Q: What does r2SCAN give for tin dissolved at low concentration in Fe3Ir4 (No. 139)?
A: The dissolution energy of tin is -0.18 eV, the heat of solution of tin at its solubility limit is 0.29 eV and the volume change per Sn solute atom is 7.3 Å³.